crystal, system, theory, new H-C bond length in the product [Å]
"H-precovered 4H-SiC(0001) surface with bilayer steps, bare only where the reaction needs open sites", "reaction PH2* → PH* + H* (decomposition of an adsorbed fragment; the group's H moves to a surface C atom that is two bonds from its site) at two neighbouring atoms of a step's edge (C-PH2 and bare C), 2.62 nm² cell", r²SCAN+rVV10, 1.10